Crystal	Space group	System	Method	Remark	Result
wurtzite-type AlN with zinc substituted on 16.7% and silicon on 16.7% of the cation sites	-	(0001) film at +1% biaxial strain, one quasi-random Al32Zn8Si8N48 cell, single domain	DFT (LDA)	the same calculation in r2SCAN+rVV10 missed its lab check	effective piezoelectric coefficient d33,f of a clamped film along the film normal 4.24 pm/V
Bi2Te3-type In₂Te₃	R-3m	r2SCAN structure	r2SCAN with spin–orbit coupling	without dispersion, so weakly bound layers or chains may lie too far apart	average Fermi velocity 5.04 ×10⁵ m/s